Computed values

Formula & Space group & Method & Result \\
\hline
ordered TiIrSi$_{0.5}$Ge$_{0.5}$ & P$\bar{6}$m2 & hybrid DFT (HSE06) & elastic constant C33 374.1 GPa; elastic constant C44 70.71 GPa; highest zone-centre vibration of the computed cell 354.2 cm⁻¹; Poisson's ratio (Hill average) 0.320; longitudinal speed of sound in a polycrystal 5.623 km/s; transverse speed of sound in a polycrystal 2.892 km/s \\
Sr4SiGeO8 & Cmmm & DFT (PBEsol) & electron effective mass 0.43 electron masses \\